Nb2CS2 (R-3m), two-dimensional structure, 1 ML / optB88-vdW (remark: doubtful: it includes the strain energy of another functional's geometry) / formation energy -1.0 eV per atom
BaSrHfTiO6 (Pmmm) / LAK (remark: doubtful: it includes the strain energy of another functional's geometry) / formation energy -3.6 eV per atom
MgCdZn2O4 (Amm2) / r2SCAN / formation energy -1.8 eV per atom
tetragonal SrHfO3 (I4/mcm) / SevenNet-l3i5 (machine-learned potential) / formation energy -3.4 eV per atom; vs experimental value: SrHfO3 (Pnma): formation enthalpy -426.26 kcal/mol, or -3.6969 eV/atom (298 K)
ScAlN2 (Cm) / PBEsol (remark: doubtful: it includes the strain energy of another functional's geometry) / formation energy -1.8 eV per atom
TiCrSi2 (Imm2) / MACE-MPA-0 (machine-learned potential) / formation energy -0.3 eV per atom
corundum-type titanium(III) oxide (R-3c) / r2SCAN (remark: doubtful: it includes the strain energy of another functional's geometry) / formation energy -3.2 eV per atom; vs experimental value: formation enthalpy -1520.9 kJ/mol (β, 298 K)
CdZnO2 (Pmc2_1) / MS2 (remark: doubtful: it includes the strain energy of another functional's geometry) / formation energy -1.1 eV per atom